DFT results

- alpha-Si3N4 (space group P31c): r²SCAN Si phonon band center 539 cm^-1, N phonon band center 690 cm^-1
- tetragonal Ti₃Ge (space group I4̄, tetragonal): r²SCAN vibrational free energy at 50 K 37 meV atom⁻¹, vibrational free energy at 100 K 35 meV atom⁻¹, vibrational free energy at 200 K 21 meV atom⁻¹, vibrational free energy at 298 K -4 meV atom⁻¹, vibrational free energy at 600 K -121 meV atom⁻¹, vibrational free energy at 1000 K -336 meV atom⁻¹